DFT results

## Cu2V3(P5TeO20)(PO4) (space group No. 1)
r2SCAN+U results
pressure coefficient of the band gap dE_g/dP: 4.2 meV/GPa
computed ∂E_g/∂(ln V): -0.36 eV
computed volume deformation potential of the minimum direct band gap: -0.33 eV
logarithmic volume derivative of the magnetic moment: 0.03
K: 86.8 GPa

## TeSO4 (space group No. 9)
r2SCAN results
pressure coefficient of the band gap dE_g/dP: 31.6 meV/GPa
computed ∂E_g/∂(ln V): -0.77 eV
computed volume deformation potential of the minimum direct band gap: -0.93 eV
K: 24.3 GPa

## BaMo2O2(P2O7)2 (space group No. 14)
r2SCAN+U results
pressure coefficient of the band gap dE_g/dP: 16.2 meV/GPa
computed ∂E_g/∂(ln V): -1.00 eV
computed volume deformation potential of the minimum direct band gap: -0.95 eV
logarithmic volume derivative of the magnetic moment: 0.10
K: 61.5 GPa

## Cu2NiO2 (space group No. 15)
r2SCAN+U results
pressure coefficient of the band gap dE_g/dP: 22.1 meV/GPa
computed ∂E_g/∂(ln V): -1.30 eV
logarithmic volume derivative of the magnetic moment: 0.12
K: 58.6 GPa